the reaction Mo(HI)(NH)I* → Mo(NH)I* + HI* on Mo/N-terminated β-Mo2N(001) by optB88-vdW//rev-vdW-DF2 (remark: this method puts whole depositions too far uphill; the program warned about an electronic state) -> energy of reaction with all species adsorbed separately -0.31 eV
decomposition of Al(CH3CH(CH2)CH3)2* to Al(CH3CH(CH2)CH3)* and CH3CH(CH2)CH3* on the Al/Ru-terminated (110) surface of RuAl by r2SCAN+rVV10//rev-vdW-DF2 (remark: this method puts whole depositions too far uphill; the slab's lower magnetic state isn't used) -> energy of reaction with all species adsorbed separately -0.42 eV
reaction AlCpI2* → AlI2* + (Cp)* on Al-terminated NiAl(100) by r2SCAN+rVV10//rev-vdW-DF2 (remark: this method puts whole depositions too far uphill; an adsorbate's ring lies on the surface, and has nearly left its metal; an adsorbate has partly split) -> energy of reaction with all species adsorbed separately -0.60 eV
the reaction Al(N(CH3)2)I2* → AlI2* + N(CH3)2* on Al-terminated D023-ZrAl3(110) by optB88-vdW//rev-vdW-DF2 (remark: this method puts whole depositions too far uphill) -> energy of reaction with all species adsorbed separately -0.12 eV
α-cristobalite SiO2(101) with 4.9 single silanols per nm², reaction O-SiMe(NMe2)2* + H2O → O-SiMe(NMe2)(OH)* + HNMe2 (co-reactant's ligand exchange; following O-H* + SiMe(NMe2)3 → O-SiMe(NMe2)2* + HNMe2; the grafted Si is bonded to one O of the surface), 1.63 nm² cell by RPBE//r2SCAN+rVV10 (remark: not checked against measurements; the by-product is still bonded) -> relative energy of the adsorbed product state before desorption (separated reactants = 0) 0.71 eV
the reaction Si2H6* + F* → SiH3SiH2* + HF* on Ir(211) precovered with 12.8 F per nm², 1.09 nm² cell by rev-vdW-DF2 (remark: not checked against measurements; the layer rearranges into a higher form than its reference, and a lower one may exist; a pose with a barely broken bond is lower; an adsorbed state may be short-lived; it may split as it lands; an adsorbate has partly split) -> energy of reaction with all species adsorbed separately -1.68 eV
NH2/NH-terminated a-Si3N4 (4.3 NH2 nm⁻², 4.3 NH nm⁻²), etch step (*N)Si(OH)3 + H2O(g) → *NH + Si(OH)4(g) (H2O breaking the last Si-N back bond; once the site has reacted with 2 H2O), surface Si with pre-reaction bonds to O of 1.63, 1.64 and 1.64 Å and to N of 1.71 Å, of which the 1.71 Å one breaks, lateral cell area 1.16 nm² by RPBE//r2SCAN+rVV10 (remark: not checked against measurements; its edge-sharing tetrahedra may be unusually reactive; one patch of a glass that a learned potential made; one site of one small amorphous model; the surface is metastable, as it has a lower form) -> net energy change from isolated reactants to isolated products -0.01 eV, relative energy of the adsorbed product state (separated reactants = 0) 0.01 eV, energy required to desorb the volatile reaction product -0.02 eV
HI* dissociation into H* and I* on C6H6-covered Mo(110) (C6H6 coverage 1.7 nm⁻²), slab cell with a surface area of 1.75 nm² by rev-vdW-DF2 (remark: not checked against measurements) -> energy of reaction with all species adsorbed separately -2.50 eV
the reaction CH3CH2CH2C* → CH3CH2CHC* + H* on Al/Cu-terminated θ-CuAl2(101) by optB88-vdW//rev-vdW-DF2 (remark: not checked against measurements) -> energy of reaction with all species adsorbed separately -0.02 eV
SiFI2(ads) → SiFI(ads) + I(ads) on HfSi(210) (Si termination, b < c < a setting) by optB88-vdW//rev-vdW-DF2 (remark: not checked against measurements) -> energy of reaction with all species adsorbed separately 0.04 eV
Si3H8* → SiH3SiH2SiH2* + H* on the Ni-terminated δ-Ni2Si(100) surface (b < a < c setting) with 13.4 Si/nm² preadsorbed, slab cell with a surface area of 1.05 nm² by optB88-vdW//rev-vdW-DF2 (remark: not checked against measurements; the surface itself rearranges) -> energy of reaction with all species adsorbed separately -1.22 eV
a-ZrO2, reaction Zr-O + HBr → Zr-Br + H-O of one molecule with one Zr-O bond, attack at the Zr of one ZrO7 unit, 2.18 Å bond taken as typical, leaving O shared by 3 Zr at 102° and 103° to this bond by r2SCAN on r2SCAN+rVV10 geometries (remark: the same calculation in r2SCAN+rVV10 missed its lab check on reaction energies; a learned potential made the glass; other bonds change too; the search is unsure in glasses with a metal; the attacked bond doesn't fully break) -> reaction energy ΔE referenced to the isolated molecule and the bare glass, negative if favorable 2.08 eV
(100)-oriented Si0.5Ge0.5 with a 2×1 surface whose dimer atoms each carry one H, etch step (*GeH)(*Si)2SiH + F2(g) → (*Si)2SiHF + *GeHF (F2 breaking the Si-Ge dimer bond), silicon atom with starting bonds of 1.49 Å to hydrogen, 2.35 and 2.36 Å to silicon and 2.46 Å to germanium, losing the 2.46 Å bond, 1.22 nm² simulation cell by rev-vdW-DF2//r2SCAN+rVV10 (remark: not checked against measurements; one random arrangement of the alloy) -> energy change on forming the product from the separated reactants -6.76 eV
reaction Al(CH3)(Cp)* → Al(CH3)* + (Cp)* on Al-terminated Ni2Al3(10-11) by r2SCAN+rVV10//rev-vdW-DF2 (remark: this method puts whole depositions too far uphill) -> energy of reaction with all species adsorbed separately -0.94 eV
dissociation of adsorbed HCHO into adsorbed CH2 and O on the Co/Si-terminated CoSi2(110) surface by RPBE//rev-vdW-DF2 (remark: not checked against measurements) -> energy of reaction with all species adsorbed separately -1.25 eV
unpassivated TiN(100) surface, reaction WCl5 → WCl4* + Cl* (dissociative adsorption), in-plane supercell area 1.16 nm² by r2SCAN+rVV10 (remark: not checked against measurements) -> E(product) − E(separated reactants) -5.90 eV